Compound & Space group & Theory & Result \\
\hline
Na$_2$RbCsI$_4$ & P2/m & r2SCAN+rVV10 & nearest neighbours (Na–I) 3.24 Å; nearest neighbours (Rb–I) 3.65 Å; nearest neighbours (Cs–I) 3.72 Å \\
CH$_8$N$_{10}$ & P-1 & r2SCAN+rVV10 shifted to the HSE06 gap & refractive index at 589 nm (at 37° from a) 1.56; refractive index at 589 nm (at 21° from b) 1.63; refractive index at 589 nm (at 35° from c) 1.74 \\
SnNS & P21/c & DFT (r2SCAN) & r2SCAN gap without the coupling 1.66 eV \\
HoCo4B & P6/mmm & DFT (r2SCAN) & nearest neighbours (Co–B) 2.04 Å; nearest neighbours (Co–Co) 2.41 Å; nearest neighbours (Ho–B) 2.88 Å; nearest neighbours (Ho–Co) 2.88 Å \\